Computed values

r2SCAN+rVV10 predicts that the band of the wag of CH2 bonded to two C (one mode per cell) at the reacting site after the step O-H* + Si(nPr)(OMe)3 → O-Si(nPr)(OMe)2* + MeOH on a-SiO2 (4.1 OH/nm²) (1.5 nm² supercell) (remark: not checked against measurements; one small patch, and a learned potential made the glass; the product may have lower forms) has a surface-normal component of the infrared intensity per cell of 3.2 km/mol. DFT (PBEsol) gives the band of the antisymmetric B-H stretch of BH2 bonded to Ge and Si (one mode per cell) at the reacting site after the step BH3(g) + H* → BH2* + H2(g) (at a surface Ge atom next to Si) on Si(001)-(2×1):H surface (2.4 nm² supercell) (remark: not checked against measurements; the product may have lower forms; rough, from few k-points) an absolute IR intensity A per cell (E ∥ surface, both directions summed) of 53 km/mol.